Computed values

[r²SCAN+U] Cm₂MoO₆ [P2/c]: formation energy = -3.0 eV per atom
[DFT (r2SCAN)] Ca4MgTe2Se3 [Imm2]: formation energy = -1.9 eV per atom
[hybrid DFT (HSE06)] Mg₂PI [Pna2₁]: formation energy = -0.8 eV per atom
[DFT (r2SCAN)] La3ErO6 [R-3]: formation energy = -3.8 eV per atom
[DFT (r2SCAN)] Mn₂(TeO₃)₃ [P2₁2₁2₁]: formation energy = -1.4 eV per atom
[DFT (r2SCAN)] BeCN2 [Pbcm]: formation energy = -0.5 eV per atom
[vdW-DF-cx] TaSeCl [F-43m]: formation energy = -1.0 eV per atom
[DFT (r2SCAN)] Ta2Pt2C [P-3m1]: formation energy = -0.6 eV per atom
[DFT (r2SCAN)] LaPdAsO [P4/nmm]: formation energy = -2.1 eV per atom
[DFT (r2SCAN)] Ca₈Mn₁₅SiBP₁₅ [P1]: formation energy = -0.9 eV per atom
[r²SCAN+rVV10] KBiWMoO₈ [C2]: formation energy = -2.1 eV per atom
[DFT (r2SCAN)] Sr₃LuScO₆ [Cmcm]: formation energy = -3.3 eV per atom